Calculated properties

Crystal  Space group  Theory  Result
HfV2MoO6  R3  PBEsol  magnetic moment 0.20 μ_B/atom
A15 Nb3Ge  -  PBEsol  mean density of states in a window of roughly ±0.4 eV centred on EF 1.100 states/eV per atom